Computed values

Compound, Case, Method, Remark, Result
"surface reaction C2(ad) → 2 C(ad) on the (Al,Rh)-terminated RhAl(110) slab", -, r2SCAN+rVV10//rev-vdW-DF2, "the same calculation in rev-vdW-DF2 missed its lab check; only an estimate, as no saddle converged", E_a from the adsorbed reactant 3.04 eV
"SiHF2* -> SiHF* + F* on RhSi(011) with the MnP structure, Si-terminated, in the b < a < c setting", -, rev-vdW-DF2, this method missed its lab check, E_a from the adsorbed reactant 0.25 eV
*AlClI → *AlCl + *I on Al3Ti(110) (Al-terminated), -, optB88-vdW//rev-vdW-DF2, the same calculation in rev-vdW-DF2 missed its lab check; the top lies below the separated reactants or products, E_a from the adsorbed reactant 0.20 eV
CH3CCHCCH3(a) → CH3CCHCCH2(a) + H(a) on the Al-terminated (001) face of θ-CuAl2, -, optB88-vdW//rev-vdW-DF2, the same calculation in rev-vdW-DF2 missed its lab check, E_a from the adsorbed reactant 1.17 eV
the reaction CH3CH2C* → CH3CHC* + H* on Ni-terminated δ-Ni2Si(100) (axes b < a < c), -, optB88-vdW//rev-vdW-DF2, the same calculation in rev-vdW-DF2 missed its lab check, E_a from the adsorbed reactant 0.41 eV
SiH3N(CH3)2(a) → SiH2N(CH3)2(a) + H(a) on NiSi(111)-Ni/Si, -, RPBE//rev-vdW-DF2, the saddle has no imaginary mode on a rigid slab; it probably has a faster way to split; the saddle is mainly another motion than the bond's breaking, E_a from the adsorbed reactant 0.12 eV; apparent activation energy relative to the gas-phase reactant 0.03 eV
the reaction CHCH(O)CHC* → CCHCH(C)O* + H* on Ir(111), -, optB88-vdW//rev-vdW-DF2, the same calculation in rev-vdW-DF2 missed its lab check, E_a from the adsorbed reactant 0.70 eV
MoO2Br2* dissociation to MoOBr2* + O* on O/Mo(110) with an initial coverage of 6.2 O atoms/nm², 1.12 nm² of surface per periodic cell, r2SCAN+rVV10//rev-vdW-DF2, "the same calculation in rev-vdW-DF2 missed its lab check on clean surfaces' barriers; the layer rearranges into a higher form than its reference, and a lower one may exist; it may split as it lands", E_a from the adsorbed reactant 0.59 eV
cyclo[CCCCHCH]* → CCHCHCC* on the Al/Ir-terminated (110) surface of IrAl, -, rev-vdW-DF2, this method missed its lab check, E_a from the adsorbed reactant 0.83 eV
the reaction CH3CHC* → CH2CHC* + H* on Al/Sc-terminated Al3Sc(111), -, rev-vdW-DF2, this method missed its lab check, E_a from the adsorbed reactant 0.71 eV
decomposition step of surface-bound cyclic C(CCH3)CHCH(O)CHCH to cyclic C(CCH2)CHCH(O)CHCH plus adsorbed H on Ru(10-11), -, RPBE//rev-vdW-DF2, -, E_a from the adsorbed reactant 0.49 eV
*SiI2CH3 → *SiICH3 + *I on NbSi2(10-12) (Si-terminated), -, optB88-vdW//rev-vdW-DF2, the same calculation in rev-vdW-DF2 missed its lab check, E_a from the adsorbed reactant 0.12 eV
*SiF3CH3 → *SiF2CH3 + *F on CoSi2(111) (Si-terminated), -, RPBE//rev-vdW-DF2, "the reactant is unbound in this method, so this means little", E_a from the adsorbed reactant 1.42 eV
CCHCHCCHC* fragmentation step giving CCHCHC* + CHC* on an Co(0001) slab, -, r2SCAN+rVV10//rev-vdW-DF2, "the same calculation in rev-vdW-DF2 missed its lab check; its magnetic state may differ from rev-vdW-DF2's; the saddle has no imaginary mode on a rigid slab; the barrier may be too low, as DFT didn't follow the whole path", E_a from the adsorbed reactant 0.97 eV
the reaction MoNCl* → MoN* + Cl* on Mo/N-terminated β-Mo2N(001), -, RPBE//rev-vdW-DF2, the saddle has no imaginary mode on a rigid slab, E_a from the adsorbed reactant 1.03 eV
decomposition step of surface-bound cyclic C(CH2CH3)CH2CH2CH2CH to cyclic C(CH2CH3)CH2CH2CHCH plus adsorbed H on Ni(111), -, rev-vdW-DF2, this method missed its lab check, E_a from the adsorbed reactant 0.30 eV; apparent activation energy relative to the gas-phase reactant -0.78 eV
the reaction Pt(CH2CHCH2)* → Pt* + CH2CHCH2* on Si-terminated PtSi(011) (axes b < a < c), -, optB88-vdW//rev-vdW-DF2, the same calculation in rev-vdW-DF2 missed its lab check, E_a from the adsorbed reactant 0.52 eV
*CCHC → *CCC + *H on Al3Ta(110) (Al-terminated), -, RPBE//rev-vdW-DF2, -, E_a from the adsorbed reactant 1.47 eV
surface reaction SiH2Cl2_ads → SiHCl2_ads + H_ads on single-crystal Rh(211), -, r2SCAN+rVV10//rev-vdW-DF2, the same calculation in rev-vdW-DF2 missed its lab check; it probably has a faster way to split; the saddle is mainly another motion than the bond's breaking; the slab's lower magnetic state isn't used; further bonds break past the saddle, E_a from the adsorbed reactant 0.09 eV; apparent activation energy relative to the gas-phase reactant -1.02 eV
reaction SiCl2I* → SiCl2* + I* on Si-terminated ZrSi2(021) (axes c < a < b), -, r2SCAN+rVV10//rev-vdW-DF2, the same calculation in rev-vdW-DF2 missed its lab check, E_a from the adsorbed reactant 0.15 eV
dissociation of adsorbed CH3N into adsorbed CH3 and N on Si/Ti-terminated C54 TiSi2(131) (a < b < c setting), -, optB88-vdW//rev-vdW-DF2, the same calculation in rev-vdW-DF2 missed its lab check, E_a from the adsorbed reactant 1.50 eV
the reaction CHNH* → CH* + NH* on Hf/N-terminated HfN(100), -, RPBE//rev-vdW-DF2, the program warned about an electronic state; a much lower path may exist, E_a from the adsorbed reactant 2.18 eV
CH3NC(CH3)NCH(a) → CH3NC(CH3)NC(a) + H(a) on NiAl(110)-Al/Ni, -, r2SCAN+rVV10//rev-vdW-DF2, the same calculation in rev-vdW-DF2 missed its lab check, E_a from the adsorbed reactant 0.92 eV
surface reaction AlBr2_ads → AlBr_ads + Br_ads on single-crystal W(110), -, r2SCAN+rVV10//rev-vdW-DF2, "the same calculation in rev-vdW-DF2 missed its lab check; a bond is so stretched that an adsorbate may be little more than its pieces; the barrier may be far too high, as the path may not begin at the reactant's lowest pose; the path may not begin at the reactant's pose; the saddle is mainly another motion than the bond's breaking", E_a from the adsorbed reactant 0.50 eV
surface reaction SiH(CH3)3_ads → Si(CH3)3_ads + H_ads on single-crystal Cu(111), -, rev-vdW-DF2, this method missed its lab check, E_a from the adsorbed reactant 0.28 eV; apparent activation energy relative to the gas-phase reactant -0.26 eV
reaction Ta((CH3)3CNH)(NH2)* → Ta((CH3)3CNH)(NH)* + H* on N-terminated ε-TaN(10-11), -, RPBE//rev-vdW-DF2, -, E_a from the adsorbed reactant 0.96 eV
reaction N2* → 2 N* on Si-terminated HfSi(210) (axes b < c < a), -, RPBE//rev-vdW-DF2, -, E_a from the adsorbed reactant 1.26 eV; apparent activation energy relative to the gas-phase reactant 0.91 eV
CH3CH(a) → CH2CH(a) + H(a) on CoAl(110)-Al/Co, -, optB88-vdW//rev-vdW-DF2, the same calculation in rev-vdW-DF2 missed its lab check, E_a from the adsorbed reactant 0.36 eV
Al(C2H5)Br2* → AlBr2* + C2H5* step on the Al-terminated (110) facet of γ-TiAl, -, RPBE//rev-vdW-DF2, -, E_a from the adsorbed reactant 0.33 eV; apparent activation energy relative to the gas-phase reactant -0.60 eV
*SiCl3I → *SiCl3 + *I on Mo3Si(110) (Si-terminated), -, RPBE//rev-vdW-DF2, "an adsorbed state has a lower form, perhaps behind a barrier; DFT didn't follow the whole path; the reactant is unbound in this method, so this means little", E_a from the adsorbed reactant 0.30 eV
the reaction Al(acac)Cl* → Al(acac)* + Cl* on Al-terminated RuAl(100), acac: acetylacetonate, rev-vdW-DF2, this method missed its lab check; the saddle has no imaginary mode on a rigid slab, E_a from the adsorbed reactant 0.75 eV